{"formula": "amorphous phase of In-Ga-Zn-O with 3:1:1 cation stoichiometry", "case": "O atom (bonded to 3 In and 1 Zn; 2.66 Å from the defect) at interstitial H (charge -1; as a hydroxyl; nearest metals In at 2.4 Å, In at 2.5 Å, In at 2.9 Å, Ga at 2.9 Å and Ga at 3.3 Å)", "xc": "r2SCAN", "remark": "such values missed their lab check; a learned potential made the glass; metals trap two of the electrons, and in HSE06 such forms are almost never as stable as charge +1", "¹⁷O quadrupolar coupling constant C_Q [MHz]": 3.34, "EFG asymmetry parameter η": 0.72}